Simulation summary

HSE06 gives a Pb_In center (12-fold site) in tetragonal YbCoIn5 (P4/mmm, #123) (on 1 of 20 sublattice sites) a substitution energy of 0.1 eV. HSE06 predicts that monoclinic Au3InGaSb (P2_1/m, #11) (remark: doubtful: it includes the strain energy of another functional's geometry) has a formation energy of -0.1 eV/atom. r2SCAN+SOC gives a neutral Pt_i center in monoclinic Ba2Pt6SnGe (C2/m, #12) (calculated in a cell of 30 atoms) a density of states within about 0.4 eV of the Fermi level of 0.375 states/eV per atom. HSE06 predicts that a film with its surfaces parallel to the (110) planes of TaMn (approx. thickness 13 Å, Ru instead of the outermost Mn) has a calculated band gap of 0.0 eV. PBEsol predicts that a neutral Ge_Pt center in rhombohedral Ba2Pt6GaGe (R-3m, #166) (calculated in a cell of 30 atoms) has a density of states within about 0.4 eV of the Fermi level of 0.397 states/eV per atom. PET-MAD-S 1.6 (machine-learned potential) gives the orthorhombic TiAl2(010) surface (Pmmn, #59) (d_slab = 5.6 Å) a surface energy of 1.6 J/m2. HSE06 predicts that orthorhombic Ca5Ga2Al (Fmmm, #69) has a density of states within about 0.4 eV of the Fermi level of 0.548 states/eV per atom. LDA gives the (100) surface of ScZr2Zn5 (I4/mmm) (4.4 Å film) a work function of 3.7 eV. PET-MAD-S 1.6+D3(BJ) (machine-learned potential) predicts that a Mg_Li center (site 1 of 2) in monoclinic Li2ZnGeSe4 (Pc, #7) (on 1 of 8 sublattice sites) has a substitution energy of 0.1 eV. r2SCAN predicts that orthorhombic Na2PtS2 (Cmc2_1, #36) has a lattice constant a of 3.560 Å, a lattice constant b of 10.37 Å, a lattice constant c of 10.84 Å, a density of 5.065 g/cm³, a mean distance to the nearest neighbour of 2.564 Å and a shortest distance between two atoms of 2.360 Å. HSE06 predicts that trigonal Sc3Ir2Ni (P-3m1, #164) has a density of states within about 0.4 eV of the Fermi level of 0.384 states/eV per atom. HSE06 predicts that Se substituting for S in V2CS (R-3m) (1 in 7) has a density of states within about 0.4 eV of the Fermi level of 0.459 states/eV per atom.